Calculated properties

Formula; Symmetry; Case; Functional; Remark; Result
AuCuSn; Imm2; -; r2SCAN+SOC; -; electronic density of states near the Fermi level (within about 0.4 eV) 0.332 states/eV per atom
TaSn2; No. 140; -; WC; -; electronic density of states near the Fermi level (within about 0.4 eV) 0.562 states/eV per atom
ZrCrGe; No. 139; -; HSE06; -; electronic density of states near the Fermi level (within about 0.4 eV) 0.361 states/eV per atom
Ti3ZnN2; No. 194; -; HSE06; -; electronic density of states near the Fermi level (within about 0.4 eV) 0.341 states/eV per atom
ordered Ba2Sb0.25P0.75; No. 38; -; LDA; doubtful; electronic density of states near the Fermi level (within about 0.4 eV) 0.643 states/eV per atom
Sc3BiSbTe; No. 15; -; r2SCAN; -; "electronic density of states near the Fermi level (within about 0.4 eV) 0.465 states/eV per atom; highest zone-center phonon frequency of the computed cell 218.6 1/cm; Sc3Sb2Te–Sc3Bi2Te mixing energy (Immm endmembers as reference) 0.089 meV per atom"
Zr2Ti3MoC6; No. 123; -; r2SCAN+SOC; -; electronic density of states near the Fermi level (within about 0.4 eV) 0.315 states/eV per atom
ordered ZrBr2.5Cl0.5; No. 38; -; rVV10; -; "electronic density of states near the Fermi level (within about 0.4 eV) 0.611 states/eV per atom; Hill shear modulus 9.07 GPa; Young's modulus (Voigt–Reuss–Hill average) 22.45 GPa; Poisson's ratio from the Hill-averaged bulk and shear moduli 0.238"
CGe2Pb4Si; No. 121; -; TPSS; -; electronic density of states near the Fermi level (within about 0.4 eV) 0.188 states/eV per atom
Ca2Pt2Cd; No. 12; -; optB86b-vdW; -; electronic density of states near the Fermi level (within about 0.4 eV) 0.412 states/eV per atom
Ag2BrI3; Pm; -; HISS; -; electronic density of states near the Fermi level (within about 0.4 eV) 0.450 states/eV per atom
Ta2PtAl3; No. 194; on the lattice of Ta2NiAl3; r2SCAN; -; electronic density of states near the Fermi level (within about 0.4 eV) 0.329 states/eV per atom
Ga6N2P3As; No. 156; +3% biaxial strain in the (0001) plane, other dimensions held; PBEsol; -; "electronic density of states near the Fermi level (within about 0.4 eV) 0.067 states/eV per atom; ΔE vs. the undeformed cell 20.29 meV per atom; average in-plane stress (σxx + σyy)/2 (tensile > 0) 5.819 GPa"
Nb3SeS8; C2/m; -; HSE06+D3(BJ); -; electronic density of states near the Fermi level (within about 0.4 eV) 0.395 states/eV per atom
Ag4In; No. 87; -; r2SCAN+D4; -; electronic density of states near the Fermi level (within about 0.4 eV) 0.267 states/eV per atom
WV4; No. 2; -; HSE06; -; electronic density of states near the Fermi level (within about 0.4 eV) 0.986 states/eV per atom
Fe3AlSi2; No. 123; -; TPSS; -; electronic density of states near the Fermi level (within about 0.4 eV) 0.620 states/eV per atom
Y6Zn3AlGa2; No. 71; +2.4% uniaxial strain along [001]; HSE06; -; "electronic density of states near the Fermi level (within about 0.4 eV) 0.479 states/eV per atom; ΔE vs. the undeformed cell 4.665 meV per atom; uniaxial stress (tension positive) 2.693 GPa"
TiTa3; No. 12; -; optB86b-vdW; -; electronic density of states near the Fermi level (within about 0.4 eV) 1.512 states/eV per atom
ZnZrBi; No. 129; -; HSE06; -; electronic density of states near the Fermi level (within about 0.4 eV) 0.387 states/eV per atom
NiMn; No. 59; -; LDA; -; electronic density of states near the Fermi level (within about 0.4 eV) 1.486 states/eV per atom
Ni3Se4O2; No. 146; -; r2SCAN+rVV10; -; "electronic density of states near the Fermi level (within about 0.4 eV) 0.456 states/eV per atom; Hill shear modulus 19.11 GPa; Young's modulus (Voigt–Reuss–Hill average) 53.51 GPa; highest zone-center phonon frequency of the computed cell 674.9 1/cm; Poisson's ratio from the Hill-averaged bulk and shear moduli 0.400"
CsKBiF6; P3m1; -; mBEEF; doubtful: the average over energy may be far from the value at the Fermi level itself, and can even change the other way; electronic density of states near the Fermi level (within about 0.4 eV) 0.298 states/eV per atom
Sc6Sn2SiTe3; C2/m; at 2 GPa; revTPSS; -; electronic density of states near the Fermi level (within about 0.4 eV) 0.319 states/eV per atom